## tungsten phosphide(1 0 0) surface [I4$_1$md, tetragonal], 9.6 Å thick
r2SCAN results
ionization potential: 5.03 eV

## wurtzite gallium phosphide(10-10) surface, 13.2 Å thick
LDA results
ionization potential: 5.34 eV
observed: GaP (F-43m): ionisation energy 5.86 eV